Simulation summary

pristine Ru(0001), reaction Ru(dmbd)(CO)3 → C9H9O3Ru* + H* (by C-H scission; Ru(dmbd)(CO)3 = tricarbonyl(2,3-dimethylbutadiene)ruthenium) at a full inhibitor layer of pyridine (bound by pyridine → pyridine*; 2.5 per nm²), 1.57 nm² cell, gas at 10 Pa | transition-state theory on optB88-vdW//r2SCAN+rVV10 (remark: not checked against measurements; with estimated vibrations) | log10 of the rate constant from the adsorbed state in s⁻¹ at 250 °C: -9.1
methyl-terminated amorphous SiO2 with residual OH (2.8 Si-CH3 and 1.4 OH per nm²), a model of SiOCH, reaction O-H* + Ru(tmm)(CO)3 → O-Ru(CO)3(tmm·H)* (Ru(tmm)(CO)3 = tricarbonyl(trimethylenemethane)ruthenium) at a full inhibitor layer of bis(dimethylamino)dimethylsilane (bound by SiMe2(NMe2)2 + H* → SiC4H12N* + C2H7N; 0.7 per nm²), 1.45 nm² cell, gas at 10 Pa | transition-state theory on optB88-vdW//r2SCAN+rVV10 (remark: not checked against measurements; one patch of a glass that a learned potential made; the slab may have a lower form; with estimated vibrations) | log10 of the rate constant from the adsorbed state in s⁻¹ at 250 °C: -3.9
amorphous Al2O3 film surface with an areal OH density of 7.2/nm², reaction [C6H4N3]* + MoO2Cl2 → Cl* + [C6H4N3]MoO2Cl at a full inhibitor layer of benzotriazole (bound by benzotriazole + OH* → C6H4N3* + H2O; 3.6 per nm²), 1.11 nm² cell, gas at 10 Pa | transition-state theory on HSE06-D3(BJ)//r2SCAN+rVV10 (remark: not checked against measurements; from a constrained structure, not a true saddle; one patch of a glass that a learned potential made; the slab has a lower form; the top may be a constrained point on the way into the layer; with estimated vibrations) | log10 of the rate constant from the adsorbed state in s⁻¹ at 400 °C: -4.2
amorphous Si3N4 surface with 4.3 NH2 nm⁻² and 4.3 NH nm⁻², reaction N-[C3H7Cl2Si]* + Hf(NMe2)4 → N-Hf(NMe2)3* + [C3H7Cl2Si]NMe2 (Hf(NMe2)4 = tetrakis(dimethylamido)hafnium) at a full inhibitor layer of trichloro(propyl)silane (bound by Si(nPr)Cl3 + H* → SiC3H7Cl2* + HCl; 2.6 per nm²), 1.16 nm² cell, gas at 10 Pa | transition-state theory on HSE06-D3(BJ)//r2SCAN+rVV10 (remark: not checked against measurements; from a constrained structure, not a true saddle; its edge-sharing tetrahedra may be unusually reactive; one patch of a glass that a learned potential made; the slab has a lower form; with estimated vibrations) | log10 of the rate constant from the adsorbed state in s⁻¹ at 250 °C: -48.4
pristine W(110), reaction [C2H5S]* + Mo(CO)6 → [C2H5S]Mo(CO)5* + CO at a full inhibitor layer of ethanethiol (bound by EtSH → C2H5S* + ½ H2; 6.1 per nm²), 1.48 nm² cell, gas at 10 Pa | transition-state theory on rev-vdW-DF2//r2SCAN+rVV10 (remark: not checked against measurements; from a constrained structure, not a true saddle; with estimated vibrations) | log10 of the rate constant from the adsorbed state in s⁻¹ at 250 °C: -34.3
amorphous HfO2 film surface with an areal OH density of 6.7/nm², reaction O-H* + Hf(MeCp)2Me2 → O-Hf(MeCp)Me2* + MeCpH (Hf(MeCp)2Me2 = dimethylbis(methylcyclopentadienyl)hafnium) at a full inhibitor layer of bis(dimethylamino)dimethylsilane (bound by SiMe2(NMe2)2 + H* → SiC4H12N* + C2H7N; 1.7 per nm²), less one molecule per cell,, 1.19 nm² cell, gas at 10 Pa | transition-state theory on ωB97M-V//r2SCAN+rVV10 (remark: not checked against measurements; an unconfirmed saddle; one patch of a glass that a learned potential made; with estimated vibrations) | log10 of the rate constant from the adsorbed state in s⁻¹ at 250 °C: -13.8
amorphous Ta2O5 film surface with an areal OH density of 4.7/nm², reaction O-H* + MoCl5 → O-MoCl4* + HCl at a full inhibitor layer of aniline (bound by aniline + OH* → C6H6N* + H2O; 3.9 per nm²), less one molecule per cell,, 1.27 nm² cell, gas at 10 Pa | transition-state theory on HSE06-D3(BJ)//r2SCAN+rVV10 (remark: not checked against measurements; one patch of a glass that a learned potential made; the adsorbed precursor is ionized, so this holds only at about one per cell; the slab has a lower form; with estimated vibrations) | log10 of the rate constant from the adsorbed state in s⁻¹ at 400 °C: 7.8
bare TiN(100), reaction MoCl5 → MoCl4* + Cl* at a full inhibitor layer of hexanethiol (bound by HexSH → C6H13S* + ½ H2; 5.6 per nm²), 1.78 nm² cell, gas at 10 Pa | transition-state theory on optB88-vdW//r2SCAN+rVV10 (remark: not checked against measurements; from a constrained structure, not a true saddle; the adsorbed precursor is ionized, so this holds only at about one per cell; the inhibitors move aside, over an unknown barrier; the top may be a constrained point on the way into the layer; with estimated vibrations) | log10 of the rate constant from the adsorbed state in s⁻¹ at 400 °C: -11.9
bare Cu(111), reaction [C4H9S]* + SiH3(NiPr2) → NiPr2* + [C4H9S]SiH3 (SiH3(NiPr2) = (diisopropylamino)silane) at a full inhibitor layer of butanethiol (bound by BuSH → C4H9S* + ½ H2; 6.1 per nm²), 1.48 nm² cell, gas at 10 Pa | transition-state theory on rev-vdW-DF2//r2SCAN+rVV10 (remark: not checked against measurements; a surface atom is drawn up, over an unknown barrier; an inhibitor lifts off the surface, over an unknown barrier; from a constrained structure, not a true saddle; with estimated vibrations) | log10 of the rate constant from the adsorbed state in s⁻¹ at 250 °C: -20.3